Simulation summary

1. amorphous ternary oxide containing gallium and zinc in a mole ratio of 5 to 1, O atom (neighbours Ga at 1.81 Å (which has 4 O), Ga at 1.89 Å (5 O), Ga at 2.03 Å (5 O); 2.26 Å from the defect) at an O vacancy (charge +2; the missing O was bonded to 3 Ga; nearest metals Ga at 2.2 Å, Ga at 2.5 Å, Ga at 2.6 Å, Ga at 3.1 Å and Zn at 3.1 Å): r2SCAN ΔSCF (remark: not checked against measurements; a learned potential made the glass; without the cell's charged background, about 0.2 eV higher per unit of positive charge) core-level O 1s binding-energy shift (relative to its element's mean in the defect-free film) 0.45 eV
2. m-HfO2(010) sandwiched by Pt(111) electrodes, Hf atom (bonded to 5 O at 1.99 to 2.25 Å, 1 F at 2.11 Å and 1 Pt at 3.20 Å; bonded to the added F; 3.0 Å into the monoclinic HfO2(010) from the electrode's outer plane) at F on O's site (2.4 Å into the monoclinic HfO2(010) from the electrode's outer plane) in a stack: r2SCAN ΔSCF (remark: atoms' shifts narrowly missed their lab check; one small model of the interface; the oxide's binding energies are probably too high) difference of the Hf 4f binding energy from that of gaseous HfF4 (the solid's counted from the Fermi level, and the gas's from the vacuum level) -8.80 eV
3. intact Hf–O bond close to the HfO2/Si(001) interface, 1.7 Å into the amorphous HfO2 from interface 1, the upper (001) face of Si against HfO2, total charge 0, reaction: Hf-O + NH3 → Hf-NH2 + H-O: r2SCAN+rVV10 (remark: one path at one site in one model; the bonds that change differ from those named; not checked against measurements) forward barrier 1.50 eV, reverse barrier 0.49 eV, reaction energy (final less initial state) 1.00 eV
4. the reaction Al(CH3)3Cl* → Al(CH3)2Cl* + CH3* on W(110): harmonic transition-state theory on rev-vdW-DF2 (remark: this method missed its lab check on barriers) log10 of the backward rate constant in s⁻¹ (300 °C, per site at unit coverages) 9.7
5. gaseous NiMe2(cod)⁺, doublet, rearranged, cation of: (1,5-cyclooctadiene)dimethylnickel: ωB97X-D3(BJ) Hirshfeld charge on the Ni atom 0.22 e, Hirshfeld spin population on the Ni atom 0.91
6. one Ne atom on free-standing monolayer 1H-MoS2 with a hole of one ring (three Mo and three S columns), in its physisorption well: HSE06-D3(BJ) on r2SCAN+rVV10 geometries size of the largest atomic moment that opposes the main one (in its PAW sphere) 0.50 μB, size of the largest atomic moment (in its PAW sphere) 0.61 μB, calculated gap between the filled and empty levels at Γ (in a periodic sheet of 72 atoms) 0.88 eV
7. amorphous Ga-Zn oxide (Ga:Zn = 1:2), Ga atom (bonded to 4 O at 1.84 to 1.92 Å), defect-free, quenched sample 7: r2SCAN with semicore states (remark: such values missed their lab check; a learned potential made the glass) quadrupole coupling C_Q of ⁷¹Ga 15.2 MHz
8. the reaction SiHBr2* → SiBr2* + H* on Mo/Si-terminated tetragonal MoSi2(110): rev-vdW-DF2 (remark: this method missed its lab check) activation barrier from the adsorbed reactant 0.69 eV